DFT results

* the gas-phase protolysis Pt(CH3)3Cp + CH3OH → Pt(CH3O)(CH3)2Cp + CH4: transition-state theory with Eckart tunneling on ωB97M-V//ωB97X-D3(BJ) (remark: this method missed its lab check on rates) log10 of the high-pressure-limit rate constant (cm³ molecule⁻¹ s⁻¹) at 100 °C -40.5, log10 of the high-pressure-limit rate constant (cm³ molecule⁻¹ s⁻¹) at 200 °C -35.2, log10 of the high-pressure-limit rate constant (cm³ molecule⁻¹ s⁻¹) at 300 °C -31.6, log10 of the high-pressure-limit rate constant (cm³ molecule⁻¹ s⁻¹) at 400 °C -29.1
* gas-phase abstraction Ru(cymene)(chd) + OH → Ru(cyclo[C(CH(CH3)2)CHCHC(CH2)CHCH])(chd) + H2O, chd: 1,3-cyclohexadiene, cymene: p-cymene: transition-state theory with Eckart tunneling on PW6B95-D3(BJ)//ωB97X-D3(BJ) (remark: not checked against measurements; overstated, as the saddle lies below the reactants) log10 of the high-pressure-limit rate constant (cm³ molecule⁻¹ s⁻¹) at 100 °C -9.3, log10 of the high-pressure-limit rate constant (cm³ molecule⁻¹ s⁻¹) at 200 °C -9.2, log10 of the high-pressure-limit rate constant (cm³ molecule⁻¹ s⁻¹) at 300 °C -9.4, log10 of the high-pressure-limit rate constant (cm³ molecule⁻¹ s⁻¹) at 400 °C -9.8
* gas-phase oxidative addition Mo(CH2CHCH2)Cp(CO) + H2O → MoH(CH2CHCH2)Cp(OH)(CO): transition-state theory with Eckart tunneling on PW6B95-D3(BJ)//ωB97X-D3(BJ) (remark: the same calculation in ωB97M-V missed its lab check on rates; part of the path wasn't followed, so the barrier may be higher; may be far slower at low pressure) log10 of the high-pressure-limit rate constant (cm³ molecule⁻¹ s⁻¹) at 100 °C -18.5, log10 of the high-pressure-limit rate constant (cm³ molecule⁻¹ s⁻¹) at 200 °C -17.6, log10 of the high-pressure-limit rate constant (cm³ molecule⁻¹ s⁻¹) at 300 °C -17.0, log10 of the high-pressure-limit rate constant (cm³ molecule⁻¹ s⁻¹) at 400 °C -16.5
* the gas-phase protolysis Co(CH2CHCH2)(CO)3 + CH3OH → Co(CH3O)(CO)3 + CH3CHCH2: transition-state theory with Eckart tunneling on r2SCAN-D4//ωB97X-D3(BJ) (remark: the same calculation in ωB97M-V missed its lab check on rates; needs a change of spin, so may be far slower) log10 of the HPL rate coefficient (cm³ molecule⁻¹ s⁻¹) on the triplet PES at 100 °C -31.8, log10 of the HPL rate coefficient (cm³ molecule⁻¹ s⁻¹) on the triplet PES at 200 °C -27.8, log10 of the HPL rate coefficient (cm³ molecule⁻¹ s⁻¹) on the triplet PES at 300 °C -25.0, log10 of the HPL rate coefficient (cm³ molecule⁻¹ s⁻¹) on the triplet PES at 400 °C -23.1